Simulation summary

compound; case; theory; remark; result
gaseous Mn(MeCp)(CO)2; name: dicarbonyl(methylcyclopentadienyl)manganese; r²SCAN-D4//ωB97X-D3(BJ); "not checked against measurements; a ground state's spin is unsure"; "VIE 7.10 eV; EA_v 1.15 eV; adiabatic electron affinity (EA_a) 1.57 eV"
gaseous Nb(NH2); name: amidoniobium; ωB97M-V//ωB97X-D3(BJ); not checked against measurements; "VIE 6.47 eV; AIE 6.45 eV; EA_v 0.55 eV; adiabatic electron affinity (EA_a) 0.58 eV; vertical detachment energy (VDE) of the anion 0.58 eV"
gaseous InCl2; name: indium dichloride; B2GP-PLYP-D3(BJ)//ωB97X-D3(BJ); not checked against measurements; "VIE 9.12 eV; AIE 8.13 eV; EA_v 2.74 eV; adiabatic electron affinity (EA_a) 3.34 eV; vertical detachment energy (VDE) of the anion 3.76 eV"
gaseous HfBr4; name: hafnium tetrabromide; ωB97M-V//ωB97X-D3(BJ); not checked against measurements; "VIE 10.88 eV; AIE 10.46 eV; EA_v 0.95 eV; adiabatic electron affinity (EA_a) 1.38 eV; vertical detachment energy (VDE) of the anion 2.27 eV"
gaseous ZnMe(CH2tBu); name: methyl(neopentyl)zinc; PBE0-D3(BJ)//ωB97X-D3(BJ); -; VIE 8.60 eV
gaseous P(NMe2); name: (dimethylamido)phosphorus; CCSD(T)//ωB97X-D3(BJ); "not checked against measurements; spin-contaminated"; "VIE 6.88 eV; AIE 6.83 eV; EA_v 0.44 eV; adiabatic electron affinity (EA_a) 0.63 eV"
gaseous InMe2(SiMe3); name: dimethyl(trimethylsilyl)indium; r²SCAN-D4//ωB97X-D3(BJ); not checked against measurements; "VIE 7.73 eV; AIE 6.97 eV; adiabatic electron affinity (EA_a) 0.56 eV; vertical detachment energy (VDE) of the anion 1.17 eV"
gaseous IrHF3; name: trifluorohydridoiridium; CCSD(T)//ωB97X-D3(BJ); not checked against measurements; "VIE 10.84 eV; AIE 10.18 eV; EA_v 2.52 eV; adiabatic electron affinity (EA_a) 3.86 eV; vertical detachment energy (VDE) of the anion 4.52 eV"
gaseous GaHFCl; name: chlorofluorohydridogallium; ωB97M-V//ωB97X-D3(BJ); -; VIE 12.02 eV
gaseous ZnMe(hmds); name: (bis(trimethylsilyl)amido)(methyl)zinc; r²SCAN-D4//ωB97X-D3(BJ); not checked against measurements; "VIE 7.95 eV; AIE 7.65 eV"
gaseous CI3; name: triiodomethyl radical; r²SCAN-D4//ωB97X-D3(BJ); not checked against measurements; "VIE 7.41 eV; EA_v 1.12 eV; adiabatic electron affinity (EA_a) 2.41 eV; vertical detachment energy (VDE) of the anion 3.03 eV"
gaseous Mo(O2CH)2; name: bis(formato)molybdenum; r²SCAN-D4//ωB97X-D3(BJ); not checked against measurements; "VIE 8.65 eV; AIE 7.83 eV; EA_v 0.37 eV"
gaseous YCl2; name: yttrium dichloride; CCSD(T)//ωB97X-D3(BJ); not checked against measurements; "VIE 6.72 eV; AIE 6.64 eV; EA_v 1.57 eV; adiabatic electron affinity (EA_a) 1.64 eV; vertical detachment energy (VDE) of the anion 1.72 eV"
gaseous Mo(C2H4)(CO)3; name: tricarbonyl(ethylene)molybdenum; B2GP-PLYP-D3(BJ)//ωB97X-D3(BJ); not checked against measurements; "VIE 7.98 eV; AIE 7.74 eV; EA_v 1.33 eV; adiabatic electron affinity (EA_a) 1.59 eV; vertical detachment energy (VDE) of the anion 1.94 eV"
gaseous Zn(NiPr2); name: (diisopropylamido)zinc; r²SCAN-D4//ωB97X-D3(BJ); not checked against measurements; "VIE 7.04 eV; EA_v 0.98 eV; adiabatic electron affinity (EA_a) 1.23 eV; vertical detachment energy (VDE) of the anion 1.62 eV"
gaseous SnCl3(NSi2H6); name: trichloro(disilylamido)tin; PBE0-D3(BJ)//ωB97X-D3(BJ); not checked against measurements; "VIE 9.80 eV; EA_v 1.01 eV; adiabatic electron affinity (EA_a) 2.32 eV; vertical detachment energy (VDE) of the anion 3.71 eV"
gaseous SnMe3(OCH2CF3); name: trimethyl(2,2,2-trifluoroethoxo)tin; B2GP-PLYP-D3(BJ)//ωB97X-D3(BJ); not checked against measurements; "VIE 9.78 eV; AIE 8.82 eV"
gaseous MoO(acac)2; name: bis(acetylacetonato)oxomolybdenum; B2GP-PLYP-D3(BJ)//ωB97X-D3(BJ); not checked against measurements; "VIE 5.75 eV; AIE 5.40 eV; EA_v -0.01 eV"
gaseous NH2Cl; name: chloroamine; PBE0-D3(BJ)//ωB97X-D3(BJ); -; VIE 10.24 eV
gaseous Ru(dmbd)(CO); name: carbonyl(2,3-dimethylbutadiene)ruthenium; r²SCAN-D4//ωB97X-D3(BJ); not checked against measurements; "VIE 7.28 eV; AIE 6.78 eV; EA_v 0.48 eV; adiabatic electron affinity (EA_a) 0.84 eV; vertical detachment energy (VDE) of the anion 1.00 eV"
gaseous SiH3(SMe); name: (methanethiolato)silane; ωB97M-V//ωB97X-D3(BJ); not checked against measurements; "VIE 9.21 eV; AIE 8.92 eV"
gaseous HfCl2(OiPr); name: dichloro(isopropoxo)hafnium; r²SCAN-D4//ωB97X-D3(BJ); not checked against measurements; "VIE 7.34 eV; AIE 6.96 eV; EA_v 0.72 eV; adiabatic electron affinity (EA_a) 0.74 eV; vertical detachment energy (VDE) of the anion 0.85 eV"
gaseous RhCp(cod); name: (1,5-cyclooctadiene)(cyclopentadienyl)rhodium; ωB97M-V//ωB97X-D3(BJ); not checked against measurements; "VIE 7.04 eV; AIE 6.50 eV"
gaseous TaF5; name: tantalum pentafluoride; ωB97M-V//ωB97X-D3(BJ); not checked against measurements; "VIE 15.13 eV; AIE 13.36 eV; EA_v 0.40 eV; adiabatic electron affinity (EA_a) 1.20 eV; vertical detachment energy (VDE) of the anion 2.57 eV"